First-principles data

According to rev-vdW-DF2, rhombohedral gallium sulfide GaS (R$\bar{3}$m) (under uniaxial strain of +2.4% in the [11$\bar{2}$0] direction, other dimensions fixed) has a hole effective mass (harmonic mean over directions) of 0.359 m0, an E$_{strain}$ of 3.583 meV/atom and a uniaxial stress σ (positive in tension) of 2.351 GPa. At the r2SCAN level, calcite-type FeBO3 (R-3c) (-1% uniaxial strain along [0001]) shows a hole effective mass (harmonic mean over directions) of 1.048 m0, a maximum local spin moment of 4.107 μ_B, an E$_{strain}$ of 0.582 meV/atom and a uniaxial stress σ (positive in tension) of -2.111 GPa. Experimentally, unstrained FeBO3 (R-3c) has an ordered moment of 4.7 μB (for Fe, 77 K). At the PBEsol level, monoclinic Ba$_2$YInAg$_2$S$_2$Se$_4$ (C2/m) (under uniaxial strain of +1.5% in the [100] direction, other dimensions fixed) shows a hole effective mass (harmonic mean over directions) of 0.419 m0, an E$_{strain}$ of 1.209 meV/atom and a uniaxial stress σ (positive in tension) of 1.039 GPa. According to PBEsol, monoclinic lead magnesium zinc sulfide Pb$_2$MgZnS$_4$ (Pm) (remark: doubtful) has a hole effective mass (harmonic mean over directions) of 0.773 m0. At the PBEsol level, monoclinic magnesium chromium fluoride MgCrF$_5$ (C2/c) shows a hole effective mass (harmonic mean over directions) of 4.701 m0 and a maximum local spin moment of 2.790 μ_B. According to MGGAC, trigonal IrC$_6$N$_6$H$_3$ (P$\bar{3}$1m) has a hole effective mass (harmonic mean over directions) of 2.665 m0. According to r2SCAN, tetragonal Sc$_2$VPO$_8$ (I$\bar{4}$m2) (under 3 GPa pressure) has a hole effective mass (harmonic mean over directions) of 5.177 m0. According to rev-vdW-DF2, monoclinic MgGeO$_3$ (P2$_1$/m) (under 4 GPa pressure) (remark: doubtful) has a hole effective mass (harmonic mean over directions) of 4.700 m0.